Crystal & System & Functional & Remark & Desorption energy (E$_{des}$) of the gas-phase product [eV] \\
\hline
Si(100) 2×1 with both atoms of every dimer bearing one H & etch step (*Si)2(*SiH)SiF + HF(g) + HF(g) → (*Si)2SiF2 + *SiH2 + HF(g) (HF breaking the Si-Si dimer bond, with a second HF as the proton's relay), 1.18 nm² cell & ωB97M-V//r²SCAN+rVV10 & not checked against measurements; a better way to the gas may need less; other bonds change too; the product probably lies well above its usual form & 0.29 \\